Calculated properties

Task: estimate the r²SCAN+rVV10 result for AgAl₄Co₃ (P3m1).
Answer: total magnetic moment per atom 0.59 μB/atom

Q: What does MACE-MPA-0 (machine-learned potential) give for Sr2La2CuAgO8 (Amm2) (remark: without LO-TO splitting)?
A: The maximum zone-center phonon frequency (no LO-TO splitting) is 604 cm-1.

Task: estimate the r²SCAN+D3(BJ) result for CdO₄Sn₃ (I4mm).
Answer: calculated E_gap 0.60 eV

Q: What does SG4 give for Pb₂S₅Se₂Zn₅ (R3m)?
A: The electron effective mass is 0.83 mₑ.

Q: What does PBEsol give for Fe2Pd6Au (Fmmm) (no spin)?
A: The average volume per atom is 13.9 Å³/atom.

Q: What does HSE06 give for FeHf₂Ir₃ (Cmmm)?
A: The total magnetic moment per atom is 0.51 μB/atom.

Q: What does PET-MAD-S 1.6 (machine-learned potential) give for Cd₃SeSnTe₃ (Amm2)?
A: The bulk modulus B_0 is 34 GPa.

Task: estimate the HSE06 result for CdHg₂SeTe₂ (P3m1).
Answer: calculated E_gap 0.17 eV